formula & symmetry & case & theory & remark & result & measured \\
\hline
Zr₂S₃ (zirconium sulfide) & P-31c & neutral interstitial Xe (Xeᵢ), 40-atom supercell & GGA-PBEsol & - & electronic DOS in a window of about ±0.4 eV centered on the Fermi energy 0.480 states/eV per atom & - \\
Zn₂Cd₃SeTe₄(100) slab & I-4m2 & 4.4 Å thick film & BEEF-vdW & - & IP 5.5 eV & - \\
FeCo₂B₄ (iron cobalt boride) & Immm & - & r²SCAN & - & atomic volume 8 Å3/atom & - \\
FeBaS₂O₈ & P-3 & neutral interstitial Cu (Cuᵢ), 36-atom supercell & r²SCAN & - & total spin magnetic moment of the cell 11 μ_B; maximum site-projected spin moment 3.326 μ_B & - \\
Ta-Nb-W-Mo compound TaNbWMo & Cmm2 & Zr at the Ta position (ZrTa), on 1 of 9 sublattice sites & r²SCAN & doubtful & electronic DOS in a window of about ±0.4 eV centered on the Fermi energy 0.710 states/eV per atom & - \\
Ba-La-Ag compound Ba₃LaAg₄ & P4/mmm & - & MACE-MPA-0 (machine-learned potential) & - & bulk modulus B_0 25 GPa & - \\
In3AlSbP2As & Ima2 & - & r²SCAN & - & electron band mass 0.07 m_e & - \\
Al4Zr2C5 & R-3m & P substituting for C (next to 5 Al), 20% P & GGA-PBEsol & - & electronic DOS in a window of about ±0.4 eV centered on the Fermi energy 0.141 states/eV per atom & - \\
chalcopyrite copper aluminum selenide & - & P at the Cu position (PCu), on 1 of 10 sublattice sites & HSE & - & calculated largest energy gap near the Fermi level 1.623 eV; calculated energy gap between occupied and unoccupied states 1.623 eV & undoped CuAlSe2 (chalcopyrite, I-42d): band gap = 2.71 eV \\
stannite HgCu₂GeS₄ & I-42m & Pt at the Cu position (PtCu), on 1 of 8 sublattice sites & PET-OMat-S (machine-learned potential) & - & substitution energy E_sub 1.4 eV & - \\
NiS₆F₂ & C2/m & - & r²SCAN+rVV10 & not the ground state & directional harmonic mean hole mass ⟨1/m_h*⟩⁻¹ 1.771 m_e; maximum site-projected spin moment 1.645 μ_B & - \\
Ca-Cu-Al compound CaCu₂Al & P6₃/mmc & neutral vacancy on the Cu sublattice (VCu), 32-atom supercell, referenced to the pure elements & GGA-PBEsol & - & formation enthalpy 0.9 eV & - \\
CdNa₂GeO₄(100) slab & I-4 & 12.8 Å thick film & mBEEF & doubtful: it includes the strain energy of another functional's geometry & surface formation energy 1.0 J/m² & - \\
La₄AuBr₅ (lanthanum gold bromide) & C2/m & Te at the Br position (TeBr) (site 2 of 3), on 1 of 15 sublattice sites & r²SCAN & - & electronic DOS in a window of about ±0.4 eV centered on the Fermi energy 0.581 states/eV per atom & - \\
ScFeCo2Sb2 & Pmn21 & Rh substituting for Co (next to 1 Fe, 4 Sb and 3 Sc), 1 in 8 & r²SCAN & - & substitution energy E_sub -0.9 eV & - \\
KHO(010) slab & P2₁/c & 3.9 Å thick film & HSEsol & - & IP 5.2 eV & - \\
Nb₃HfO₈ (niobium hafnium oxide) & Pmmm & - & r²SCAN & - & calculated VBM–CBM gap 0.0 eV & - \\
RbFeMo₂O₈ (rubidium iron molybdate) & P-3 & (10-10) face, 14.8 Å thick film & r²SCAN & not the ground state; doubtful: it includes the strain energy of another functional's geometry & surface formation energy 1.7 J/m² & - \\
Ca3AgIn2 & P4/mmm & (110) surface, 7.8 Å film & r²SCAN+SOC & - & work function Φ 3.3 eV & - \\
TiNb3 & Fm-3m & (110) surface, 9.2 Å film & HSE & - & work function Φ 4.6 eV & - \\
Zn₃P₂O₈ & P-1 & - & GGA-PBEsol & - & energy at which optical absorption first reaches 10 per micrometre 5.386 eV; R at 589 nm 8.980 %; refractive index at 589 nm 1.856; extinction coefficient at 589 nm 0.000; refractive index at 193 nm 2.205; extinction coefficient at 193 nm 0.457 & - \\
W-Co-Rh compound WCoRh₇ & Fmm2 & - & GGA-PBEsol & - & atomic volume 13 Å3/atom & - \\
ZrPtIn & F-43m & (110) surface, 6.7 Å film & HSE & - & electronic DOS in a window of about ±0.2 eV centered on the Fermi energy 0.850 states/eV per atom & - \\
Co-Pt-Ni compound Co₂Pt₅Ni₅ & C2/m & - & GGA-PBEsol & - & electronic DOS in a window of about ±0.4 eV centered on the Fermi energy 1.304 states/eV per atom; spin polarization near E_F -37.76 %; maximum site-projected spin moment 1.897 μ_B & - \\
B2 InRh & - & Cd at the In position (CdIn), on 1 of 16 sublattice sites & HSEsol & - & electronic DOS in a window of about ±0.4 eV centered on the Fermi energy 0.341 states/eV per atom & - \\
SrFe₂ZrO₆ (strontium iron zirconium oxide) & Pmn2₁ & - & GGA-PBEsol & not the ground state & atomic volume 11 Å3/atom & - \\
Cu₂YLaS₂Te₂ & Pc & - & HSE & - & density ρ 6.171 g/cm³; mean nearest-neighbour distance 2.517 angstrom; a-axis length 6.424 angstrom; lattice constant b 7.594 angstrom; unit-cell edge length c 7.458 angstrom; lattice angle β of the conventional cell 94.22 degrees & - \\
Zn-Sn-Bi compound ZnSnBi₂ & I-42d & - & LDA & doubtful: it includes the strain energy of another functional's geometry & E_f 0.1 eV/atom & - \\
Nb4Mo5 & P-3m1 & - & HSE & - & electronic DOS in a window of about ±0.4 eV centered on the Fermi energy 0.472 states/eV per atom & - \\
Zr-Ti-Ag compound Zr₃Ti₂Ag & P4/mmm & (101) face, 11.9 Å thick film & r²SCAN & - & mean nearest-neighbour distance 2.917 angstrom; geometric slab thickness excluding atomic radii 10.65 angstrom; closest atom–atom distance 2.795 angstrom & - \\
Ag-Cu compound Ag₇Cu₃ & P4mm & - & GGA-PBEsol & - & elastic stiffness coefficient c33 146.9 GPa; elastic stiffness coefficient c44 68.66 GPa; isotropic Poisson ratio (VRH) 0.362; longitudinal acoustic velocity (polycrystalline average) 4.185 km/s; shear sound speed (polycrystalline) 1.948 km/s; θ_D from elastic constants 264.4 K & - \\
RbCaCl₃ (rubidium calcium trichloride) & P4/mbm & (100) face, 7.4 Å thick film & HSE & - & surface formation energy 0.2 J/m² & - \\